Simulation summary

[r2SCAN+rVV10 on rescaled rev-vdW-DF2 geometries] W in place of one Si atom 4.5 Å below the Si-terminated hexagonal MoSi2(10-11) surface (remark: the same calculation in rev-vdW-DF2 missed its lab check on pure metals): W-for-Si substitution energy vs. solid tungsten and silicon = 2.65 eV
[r2SCAN+rVV10 on rescaled rev-vdW-DF2 geometries] Pt in place of one Ru atom 0.7 Å below the Ru(10-10) surface (remark: the same calculation in rev-vdW-DF2 missed its lab check on pure metals): Pt-for-Ru substitution energy vs. solid platinum and ruthenium = -0.43 eV, segregation energy E_seg with respect to the same type of site at a depth of 4.6 Å (negative if this site is favoured) = -0.35 eV
[RPBE on rescaled rev-vdW-DF2 geometries] W in place of one Mo atom 4.4 Å below the Mo(110) surface (remark: the same calculation in rev-vdW-DF2 missed its lab check on pure metals): W-for-Mo substitution energy vs. solid tungsten and molybdenum = 0.00 eV
[r2SCAN+rVV10 on rescaled rev-vdW-DF2 geometries] single Si_Rh defect on a site 0.7 Å under the stepped (211) surface of Rh (remark: the same calculation in rev-vdW-DF2 missed its lab check on pure metals; the slab may have a lower magnetic state): Si-for-Rh substitution energy vs. solid silicon and rhodium = -2.25 eV, segregation energy E_seg with respect to the same type of site at a depth of 4.5 Å (negative if this site is favoured) = -1.04 eV
[RPBE on rescaled rev-vdW-DF2 geometries] As substituting for one Ni atom at a depth of 4.2 Å in Al/Ni-terminated NiAl(110) (remark: the same calculation in rev-vdW-DF2 missed its lab check on pure metals): incorporation energy of As in place of Ni (As supplied by gaseous AsH3 minus 3/2 H2, removed atom added to the ferromagnetic Ni crystal) = 2.25 eV
[rev-vdW-DF2] In-substituted Ir(100) (one host atom replaced in the top layer) (remark: this method missed its lab check on pure metals; the real surface reconstructs, unlike this one): ΔE_sub (In from InH3(g) − 3/2 H2(g), Ir to Ir(s)) = -3.69 eV, segregation energy E_seg with respect to the same type of site at a depth of 3.8 Å (negative if this site is favoured) = -2.26 eV
[BEEF-vdW on rescaled rev-vdW-DF2 geometries] substitutional Sn at a site 4.6 Å below the W(100) surface (remark: the same calculation in rev-vdW-DF2 missed its lab check on pure metals): substitutional defect formation energy with chemical potentials from solid α-Sn and solid W = 2.24 eV
[rev-vdW-DF2] C substituting for one Ni atom at a depth of 4.0 Å in Ni/Si-terminated NiSi(111), off-site relaxation of C, indices for a cell with b < a < c (remark: this method missed its lab check on pure metals): substitution energy with C referenced to gas-phase CH4 minus 2 H2 and Ni to ferromagnetic bulk Ni = 3.95 eV